Simulation summary

Y (single atom) / free-standing pristine 1L 1H-WS2 (relaxed adsorbed position, 81 atoms per periodic cell of the sheet) was studied in r2SCAN+rVV10, where its energy of the highest occupied state referenced to the atom-side vacuum level equals -3.81 eV and its LUMO level, with the atom-side vacuum level as zero equals -3.56 eV.
Within HSE06 hybrid DFT, the Lu-Ni-Ga compound LuNiGa4 (space group Cmcm) (relaxed using the r2SCAN functional, a the shortest axis and b the longest) is found to have an a-axis ρ₀λ figure of merit in the constant-mean-free-path approximation of 11.6 ×10⁻¹⁶ Ω m², a ρλ along the b axis at constant λ of 27.2 ×10⁻¹⁶ Ω m², a c-axis ρ₀λ figure of merit in the constant-mean-free-path approximation of 15.7 ×10⁻¹⁶ Ω m² and a resistivity scaling figure of merit ρλ (constant-λ approximation, from orientation-averaged σ) of 16.1 ×10⁻¹⁶ Ω m².
An O atom (bonded to 1 Ga and 2 Zn at 1.83 to 1.96 Å) in amorphous In-Ga-Zn-O (In:Ga:Zn = 1:3:6) (melt-quench model no. 2, without defects) was studied in r2SCAN with semicore states (remark: such values missed their lab check; a learned potential made the glass), where its C_Q (e²qQ/h) of ¹⁷O equals 3.59 MHz.
SiH3(NiPr2)/a-SiO2 with 4.1 surface Si-CH3 groups per nm² (molecular adsorption, coverage 0.69 nm⁻²) was studied in r2SCAN+rVV10 (remark: not checked against measurements; one small patch, and a learned potential made the glass), where its adsorption energy (negative if bound) equals -0.56 eV.